First-principles data

- Ca35WN12Te18 (space group P1), (1-20) surface: r²SCAN+rVV10 surface energy 0.79 J/m2
- MgZr(BO3)2(01-12) surface (space group #148): r²SCAN surface energy 0.91 J/m2
- Ti3InB(100) surface (space group #221): r²SCAN surface energy 1.99 J/m2
- LuTi8Nb8Sb7O48(10-1) surface (space group #1): r²SCAN surface energy 0.91 J/m2
- AgPt5S8(100) surface (space group #216), another cut: r²SCAN surface energy 0.57 J/m2
- BaBi2O4(110) surface (space group #15): r²SCAN surface energy 0.28 J/m2
- W3Mn3B4(122) surface (space group #38): r²SCAN surface energy 3.01 J/m2
- V4Al5(100) surface (space group #12): r²SCAN surface energy 1.81 J/m2
- Sr2(CN2)F2(0001) surface (space group #164): r²SCAN+rVV10 surface energy 0.53 J/m2
- CdGaSbS(100) surface (space group #31): r²SCAN+rVV10 surface energy 0.58 J/m2
- Mg5Pd3 (space group I4/mcm), (411) surface: r²SCAN+rVV10 surface energy 1.20 J/m2
- FeCoSi(100) surface (space group #62): r²SCAN surface energy 1.73 J/m2
- theta-tantalum(III) nitride(20-21) surface (space group #187): r²SCAN surface energy 3.25 J/m2
- Cu5FeO8 (space group F-43m), (100) surface: r²SCAN+U+rVV10 surface energy 1.09 J/m2
- ZrMoO4(010) surface (space group #13): r²SCAN+rVV10 surface energy 1.52 J/m2
- Mg2VRh5B2(110) surface (space group #127): r²SCAN+rVV10 surface energy 2.53 J/m2
- Hf5NiSb3 (space group P63/mcm), (10-10) surface, no spin: r²SCAN+rVV10 surface energy 1.39 J/m2
- Zr4CuP(100) surface (space group #124): r²SCAN surface energy 1.97 J/m2
- ramsdellite titanium(IV) oxide(101) surface: r²SCAN surface energy 0.67 J/m2; vs experiment: TiO2 (rutile, P42/mnm): mean surface energy = 2.2 J/m² (anhydrous surface)
- Ca2YNbO6(10-1) surface (space group #14): r²SCAN surface energy 1.18 J/m2
- Ag2Al2TeSe3 (space group C2), (001) surface: r²SCAN surface energy 0.35 J/m2
- AgCuGa2O4(11-20) surface (space group #187): r²SCAN+rVV10 surface energy 1.37 J/m2
- PrNi2Bi2(110) surface (space group #129), no spin: r²SCAN surface energy 0.78 J/m2
- Mg15HgGa8P8N32(100) surface (space group #1): r²SCAN surface energy 1.41 J/m2